| compound | case | functional | remark | donor ionization energy (1+/0) [eV] | E$_{CBM}$ - E(0/1-) [eV] | E(1+/0) - E$_{VBM}$ [eV] | acceptor ionization energy (0/1-) [eV] |
|---|---|---|---|---|---|---|---|
| low-density amorphous InGaZnO$_{4}$ (5.24 g/cm³) with one O atom replaced by N | O site, d(Zn–O) = 1.86, 1.89 Å and d(In–O) = 2.05 Å in the defect-free cell | DFT-HSE06 | a learned potential made the glass; not checked against measurements, and a related check on crystals missed; a single hole may be bound too weakly; one site in one model | 1.38 | 0.62 | 1.21 | 1.97 |